{"compound": "GdAlTiO5", "space_group": "P-1", "method": "r2SCAN+U", "formation energy [eV per atom]": -3.52}
{"compound": "BaSrSn", "space_group": "Pnma", "method": "PBEsol", "formation energy [eV per atom]": -0.67}
{"compound": "HfNbBC", "space_group": "Cmcm", "system": "(111)-oriented surface", "method": "the study of adsorption in HSE06+D4 (starting from r2SCAN's structures)", "adsorption energy of H by HSE06+D4 [eV]": -0.76}
{"compound": "CsTa35Nb20Bi10", "space_group": "P4/m", "method": "r2SCAN", "formation energy [eV per atom]": -0.02}
{"compound": "Ba4C7", "space_group": "I-42d", "method": "HSE06", "theoretical band gap [eV]": 1.48}
{"compound": "AgSO4", "space_group": "C2/c", "method": "HSE06", "theoretical least direct gap [eV]": 2.15}
{"compound": "BaScO2F", "space_group": "P4/mmm", "method": "r2SCAN", "volume [Å³ per atom]": 14.4}
{"compound": "Co2Ir5Zn", "space_group": "P-6m2", "method": "r2SCAN", "bulk modulus [GPa]": 291}
{"compound": "Mg4Se3S", "space_group": "Pm-3m", "system": "(100)-oriented surface", "method": "r2SCAN+rVV10", "surface energy [J/m²]": 0.53}
{"compound": "CuPd6PtS8", "space_group": "P-4", "method": "r2SCAN", "largest atomic moment [μB]": 0.24, "magnetisation [T]": 0.00, "size of the spin polarisation at Fermi level [%]": 0.00, "lead of parallel spins over the best other order [meV per magnetic atom]": -14}
{"compound": "Ti3Ru4Si", "space_group": "Im-3m", "method": "r2SCAN", "mean surface energy of the equilibrium shape [J/m²]": 2.78, "flatness of the equilibrium shape": 1, "elongation of the equilibrium shape": 1, "sphericity of the equilibrium shape": 0.96, "formation energy of a 5 nm particle [eV per atom]": -0.585}
{"compound": "Li12Mg5Zn4S15", "space_group": "Imm2", "method": "r2SCAN", "formation energy [eV per atom]": -1.42}
{"compound": "Ba2Fe2O5", "space_group": "P4/mmm", "system": "(211)-oriented surface", "method": "r2SCAN", "surface energy [J/m²]": 0.83}
{"compound": "Ag3F2", "space_group": "P63/mmc", "method": "HSE06", "theoretical band gap [eV]": 0.00}
{"compound": "CaHg10TcTe4S8", "space_group": "P1", "method": "r2SCAN+rVV10", "volume [Å³ per atom]": 27.7}
{"compound": "Mg2HfTi2CN4", "space_group": "R3m", "method": "LDA", "net magnetic moment [μB per atom]": 0.00}